Calculated properties

crystal; system; functional; change in the cell's outward dipole (with the products adsorbed, from the surface before the step) [e Å]
bare Si(100), with buckled dimers (p(2×2)); reaction AlMe3 → AlMe2* + Me* (dissociative adsorption), computational cell spanning 1.18 nm^2; r2SCAN+rVV10; 0.36